| Compound | Space group | Case | Method | Remark | Result |
|---|---|---|---|---|---|
| orthorhombic CrMnO4 | Cmmm | +2.4% strain along [001], no Poisson relaxation | MACE-MPA-0 (machine-learned potential) | - | energy relative to the unstrained structure 7.340 meV per atom; σ_uniaxial (tensile > 0) 9.656 GPa |
| orthorhombic CdZn3Te4 | Amm2 | +2.4% strain applied along the [001] axis | bond-order (force field) | - | energy relative to the unstrained structure 1.953 meV per atom; σ_uniaxial (tensile > 0) 0.921 GPa |
| SiGeO4 | I41md | +1% uniaxial strain along [001] | GGA-PBEsol | - | energy relative to the unstrained structure 1.353 meV per atom; σ_uniaxial (tensile > 0) 4.903 GPa |
| trigonal SnHf3O8 | P3m1 | under biaxial strain of +0.8% in the (0001) plane | SevenNet-0 (machine-learned potential) | - | energy relative to the unstrained structure 0.950 meV per atom; direction-averaged in-plane stress σip (positive for tension) 0.630 GPa |
| hexagonal Mn3Co3AsP2 | P-62m | under +2.25% shear between [1-100] and [11-20] | PET-OMat-S (machine-learned potential) | - | energy relative to the unstrained structure 1.545 meV per atom; shear component of the stress tensor 1.838 GPa |
| NaCl-type caesium iodide | - | under biaxial strain of +1.5% in the (001) plane | GGA-PBEsol | - | energy relative to the unstrained structure 1.771 meV per atom; direction-averaged in-plane stress σip (positive for tension) 0.358 GPa |
| wurtzite SiGe | P63mc | +2.4% biaxial strain in the (11-20) plane | GFN1-xTB (tight binding) | - | energy relative to the unstrained structure 12.05 meV per atom; direction-averaged in-plane stress σip (positive for tension) 3.350 GPa |
| tetragonal In5PAs4 | I-4m2 | under biaxial strain of +1.5% in the (001) plane | GFN1-xTB (tight binding) | - | energy relative to the unstrained structure 1.901 meV per atom; direction-averaged in-plane stress σip (positive for tension) 0.739 GPa |
| Na3Ag2Cl5 | C2/m | -0.75% uniaxial strain along [001] | GGA-PBE | - | energy relative to the unstrained structure 0.174 meV per atom; σ_uniaxial (tensile > 0) -0.201 GPa |
| orthorhombic FePtNi2 | Pmm2 | +0.75% strain applied along the [100] axis | EAM (force field) | - | energy relative to the unstrained structure 0.153 meV per atom; σ_uniaxial (tensile > 0) 0.613 GPa |
| CuPt-ordered In2AsSb | - | under biaxial strain of -0.75% in the (10-10) plane | GGA-PBEsol | - | energy relative to the unstrained structure 0.963 meV per atom; direction-averaged in-plane stress σip (positive for tension) -0.657 GPa |
| monoclinic Ti2VMoN4 | Cm | under biaxial strain of +3.6% in the (010) plane | PET-MAD-S 1.6 (machine-learned potential) | - | energy relative to the unstrained structure 29.38 meV per atom; direction-averaged in-plane stress σip (positive for tension) 13.12 GPa |
| Ga2AsSb | Pmc21 | -2% uniaxial strain along [100] | SevenNet-0+D3(BJ) (machine-learned potential) | - | energy relative to the unstrained structure 1.704 meV per atom; σ_uniaxial (tensile > 0) -1.068 GPa |
| orthorhombic YSc6AlN8 | Pmm2 | under +1.5% shear between [001] and [100] | GGA-PBE | - | energy relative to the unstrained structure 0.936 meV per atom; shear component of the stress tensor 1.723 GPa |
| InAl4N5 | R-3m | -0.75% biaxial strain in the (0001) plane | SevenNet-l3i5 (machine-learned potential) | - | energy relative to the unstrained structure 1.918 meV per atom; direction-averaged in-plane stress σip (positive for tension) -4.454 GPa |
| monoclinic Mo5Ag | P2/m | -2% strain applied along the [001] axis | MACE-MPA-0 (machine-learned potential) | - | energy relative to the unstrained structure 4.014 meV per atom; σ_uniaxial (tensile > 0) -3.994 GPa |
| V4Co4N | Imm2 | -2% uniaxial strain along [010] | PET-OMat-S (machine-learned potential) | - | energy relative to the unstrained structure 2.090 meV per atom; σ_uniaxial (tensile > 0) -3.218 GPa |
| orthorhombic HfTiGe2 | Pmma | under biaxial strain of +2.4% in the (001) plane | MACE-MPA-0 (machine-learned potential) | doubtful | energy relative to the unstrained structure 14.98 meV per atom; direction-averaged in-plane stress σip (positive for tension) 5.172 GPa |
| orthorhombic Ca3SiSe | Imma | under biaxial strain of -2% in the (001) plane | MACE-MPA-0+D3(BJ) (machine-learned potential) | - | energy relative to the unstrained structure 3.286 meV per atom; direction-averaged in-plane stress σip (positive for tension) -0.951 GPa |
| monoclinic MgCd2ZnTe4 | Cm | under biaxial strain of -1% in the (001) plane | GGA-PBE | - | energy relative to the unstrained structure 1.234 meV per atom; direction-averaged in-plane stress σip (positive for tension) -0.537 GPa |
| rhombohedral trimanganese tellurate | R-3 | (11-20) biaxial strain, ε∥ = -2.25%, ε⊥ = 0 | PET-OMat-S (machine-learned potential) | not the ground state | energy relative to the unstrained structure 11.38 meV per atom; direction-averaged in-plane stress σip (positive for tension) -6.725 GPa |
| GeSi2O6 | C2 | -1.6% uniaxial strain along [001] | GGA-PBE | - | energy relative to the unstrained structure 1.099 meV per atom; σ_uniaxial (tensile > 0) -1.373 GPa |
| C11b tungsten silicide | - | under biaxial strain of -2% in the (001) plane | MACE-MPA-0 (machine-learned potential) | - | energy relative to the unstrained structure 23.65 meV per atom; direction-averaged in-plane stress σip (positive for tension) -14.46 GPa |
| rhombohedral LuAl3O6 | R3 | under biaxial strain of +2.25% in the (11-20) plane | SevenNet-l3i5 (machine-learned potential) | - | energy relative to the unstrained structure 9.711 meV per atom; direction-averaged in-plane stress σip (positive for tension) 6.855 GPa |